## MnFe5 in P6/mmm
MEAM (force field) results
Γ-point frequency of the computational cell's topmost phonon branch: 267.3 cm^-1

## Zr8Cr3Pt in C222
MACE-MPA-0 (machine-learned potential) results
Γ-point frequency of the computational cell's topmost phonon branch: 177.5 cm^-1

## Pb2TiRuO6 in Pm
SevenNet-0+D3(BJ) (machine-learned potential) results
Γ-point frequency of the computational cell's topmost phonon branch: 614.0 cm^-1

## Nb3VO8 in Pm
SevenNet-l3i5 (machine-learned potential) results
Γ-point frequency of the computational cell's topmost phonon branch: 801.5 cm^-1

## Mo8Co5Ir3 in Fmm2
SevenNet-0 (machine-learned potential) results
Γ-point frequency of the computational cell's topmost phonon branch: 223.8 cm^-1
mixing energy relative to MoIr and MoCo in the Pmma structure: 14.98 meV/atom

## sodium strontium orthoborate in C2/m
DFT (PBEsol) results
Γ-point frequency of the computational cell's topmost phonon branch: 1253 cm^-1

## H4MnSOCl2 in C2
PET-OMat-S+D3(BJ) (machine-learned potential) results
Γ-point frequency of the computational cell's topmost phonon branch: 3647 cm^-1

## Au6MgCu7 in Amm2
PET-MAD-S 1.6 (machine-learned potential) results
Γ-point frequency of the computational cell's topmost phonon branch: 294.4 cm^-1

## CsKAs3 in Fmmm
PET-MAD-S 1.6 (machine-learned potential) results
Γ-point frequency of the computational cell's topmost phonon branch: 297.1 cm^-1

## CoPd2Ge8 in P-1
PET-OMat-S (machine-learned potential) results
Γ-point frequency of the computational cell's topmost phonon branch: 293.3 cm^-1

## InAsS3 in Immm
SevenNet-l3i5 (machine-learned potential) results
Γ-point frequency of the computational cell's topmost phonon branch: 446.0 cm^-1

## Lu3InS6 in R-3
MACE-MPA-0 (machine-learned potential) results
Γ-point frequency of the computational cell's topmost phonon branch: 327.5 cm^-1